First-principles data

| Formula | Symmetry | Case | Theory | Result |
|---|---|---|---|---|
| TaVCN | P31m | uniaxially strained by +1.5% along [11-20] | r²SCAN | density of electronic states g(E) within roughly 0.4 eV on either side of the Fermi level 0.608 states/eV per atom; E_strained − E_unstrained 3.439 meV per atom; uniaxial stress (tension positive) 7.241 GPa |
| KScZr2O6 | Amm2 | - | r²SCAN | D_calc 4.263 g/cc; average distance from each atom to its closest neighbor 2.095 Å; a-axis length 8.225 Å; cell length b 5.716 Å; cell length c 6.007 Å; mean bond length between the Sc site and its 5 nearest neighbours 2.168 Å |
| In3AlP3As | Aem2 | - | HSE06@PBE | calculated band gap 1.6 eV |
| Ba2BiNbO6 | P4/mmm | - | PBE | V/N 16 Å3/atom |